| formula | symmetry | theory | magnetic moment [Bohr magnetons per atom] |
|---|---|---|---|
| Ir9Lu2MgSc6 | R-3 | DFT-r2SCAN | 0.00 |
| Na2S6Ta3 | R32 | DFT-r2SCAN | 0.00 |
| Ba2Te7O16 | C2 | DFT-HSE06 | 0.00 |
| N4SrTa2 | P63 | DFT-HSE06 | 0.00 |